- GaSb3As4 in R3m: PET-OMat-S (machine-learned potential) atomic volume 34 Å³ per atom